Calculated properties

Calculations on Y2CuO4 (space group I4/mmm) with r2SCAN yield a computed smallest direct band-gap energy E$_{g}$,dir of 1.10 eV.